r2SCAN run on a-In-Ga-O (cation ratio In:Ga = 2:1), In atom (neighbours O at 2.11, 2.17, 2.23, 2.26, 2.38 and 2.61 Å; H at 1.86 Å; nearest metal Ga at 3.00 Å; 1.86 Å from the defect) at an O vacancy with one H 2.6 Å away (charge -1; as H on metal; the missing O was bonded to 2 In and 1 Ga; the metals nearest to the vacant site are In at 1.4 Å, In at 1.9 Å, Ga at 2.2 Å, In at 3.4 Å and In at 3.4 Å) (remark: not checked against measurements; a learned potential made the glass; metals trap two of the electrons, and in HSE06 such forms are almost never as stable as charge +1; without the cell's charged background, about 0.2 eV higher per unit of positive charge; with the core hole its sign may differ) finished: initial-state In 1s binding-energy shift (relative to its element's mean in the defect-free film) = -0.24 eV, initial-state In 1s binding-energy shift (relative to the same atom without the defect) = 0.05 eV
r2SCAN run on amorphous In-Ga-Zn oxide (In:Ga:Zn = 3:2:1), In atom (bonded to 5 O; 3.98 Å from the defect) at interstitial H (charge -1; as H on metal; nearest metals In at 1.8 Å, In at 2.2 Å, Ga at 3.0 Å, Zn at 3.6 Å and In at 3.7 Å) (remark: not checked against measurements; a learned potential made the glass; usually not the lowest form at this charge; includes a lasting rearrangement of the glass; without the cell's charged background, about 0.2 eV higher per unit of positive charge; with the core hole its sign may differ) finished: initial-state In 1s binding-energy shift (relative to its element's mean in the defect-free film) = 0.04 eV, initial-state In 1s binding-energy shift (relative to the same atom without the defect) = 0.09 eV
r2SCAN run on a-In-Ga-O (cation ratio In:Ga = 3:1), In atom (bonded to 5 O and 1 H; to 6 O without the defect; 2.18 Å from the defect) at an O vacancy holding one H (charge +1; as H on metal; the missing O was bonded to 3 In and 1 Ga; nearest metals Ga at 2.0 Å, In at 2.1 Å, In at 2.2 Å, In at 2.4 Å and In at 3.6 Å) (remark: not checked against measurements; a learned potential made the glass; without the cell's charged background, about 0.2 eV higher per unit of positive charge; with the core hole its sign may differ) finished: initial-state In 1s binding-energy shift (relative to its element's mean in the defect-free film) = 0.20 eV, initial-state In 1s binding-energy shift (relative to the same atom without the defect) = 0.45 eV
r2SCAN run on amorphous indium gallium zinc oxide with an atomic ratio of In:Ga:Zn = 2:3:1, In atom (bonded to 5 O; 2.70 Å from the defect) at interstitial H (charge +1; as a hydroxyl; nearest metals Zn at 2.5 Å, Ga at 2.6 Å, In at 2.6 Å, In at 2.7 Å and In at 2.7 Å) (remark: not checked against measurements; a learned potential made the glass; without the cell's charged background, about 0.2 eV higher per unit of positive charge; with the core hole its sign may differ) finished: initial-state In 1s binding-energy shift (relative to its element's mean in the defect-free film) = 0.02 eV, initial-state In 1s binding-energy shift (relative to the same atom without the defect) = 0.38 eV
r2SCAN run on amorphous indium gallium zinc oxide with an atomic ratio of In:Ga:Zn = 2:1:2, In atom (bonded to 4 O; to 5 O without the defect; 2.44 Å from the defect) at an O vacancy (charge +2; the missing O was bonded to 2 In, 1 Ga and 1 Zn; nearest metals Ga at 2.1 Å, Zn at 2.4 Å, In at 2.4 Å, In at 2.7 Å and Ga at 3.0 Å) (remark: not checked against measurements; a learned potential made the glass; includes a lasting rearrangement of the glass; without the cell's charged background, about 0.2 eV higher per unit of positive charge; with the core hole its sign may differ) finished: initial-state In 1s binding-energy shift (relative to its element's mean in the defect-free film) = 0.34 eV, initial-state In 1s binding-energy shift (relative to the same atom without the defect) = 0.25 eV
r2SCAN run on amorphous indium gallium zinc oxide with an atomic ratio of In:Ga:Zn = 10:1:1, In atom (neighbours O at 2.12, 2.13, 2.13 and 2.15 Å; H at 1.95 Å; nearest metal In at 3.33 Å; 1.95 Å from the defect) at an O vacancy holding one H (charge +1; as H on metal; the missing O was bonded to 4 In; nearest metals In at 2.1 Å, In at 2.1 Å, In at 2.5 Å, In at 2.9 Å and Zn at 3.7 Å) (remark: not checked against measurements; a learned potential made the glass; without the cell's charged background, about 0.2 eV higher per unit of positive charge; with the core hole its sign may differ) finished: initial-state In 1s binding-energy shift (relative to its element's mean in the defect-free film) = 0.59 eV, initial-state In 1s binding-energy shift (relative to the same atom without the defect) = 0.40 eV
r2SCAN run on amorphous indium gallium zinc oxide with an atomic ratio of In:Ga:Zn = 3:1:1, In atom (bonded to 5 O; 3.84 Å from the defect) at an O vacancy holding one H (charge -1; as H on metal; the missing O was bonded to 2 In and 2 Zn; nearest metals Zn at 1.7 Å, In at 1.9 Å, Zn at 2.2 Å, In at 2.4 Å and Zn at 3.3 Å) (remark: not checked against measurements; a learned potential made the glass; it may ionize in a larger cell; metals trap two of the electrons, and in HSE06 such forms are almost never as stable as charge +1; without the cell's charged background, about 0.2 eV higher per unit of positive charge; with the core hole its sign may differ) finished: initial-state In 1s binding-energy shift (relative to its element's mean in the defect-free film) = -0.31 eV, initial-state In 1s binding-energy shift (relative to the same atom without the defect) = 0.07 eV
r2SCAN run on a-In-Zn-O (cation ratio In:Zn = 2:1), In atom (bonded to 6 O; 2.95 Å from the defect) at interstitial H (charge -1; as a hydroxyl; nearest metals Zn at 2.4 Å, Zn at 2.5 Å, Zn at 2.5 Å, Zn at 2.6 Å and In at 3.0 Å) (remark: not checked against measurements; a learned potential made the glass; it may ionize in a larger cell; metals trap two of the electrons, and in HSE06 such forms are almost never as stable as charge +1; without the cell's charged background, about 0.2 eV higher per unit of positive charge; with the core hole its sign may differ) finished: initial-state In 1s binding-energy shift (relative to its element's mean in the defect-free film) = -0.19 eV, initial-state In 1s binding-energy shift (relative to the same atom without the defect) = -0.03 eV